Computed values

r2SCAN meta-GGA predicts that O6 Te1 Ti1 Zn1 in P312 has an incompressibility of 144 GPa.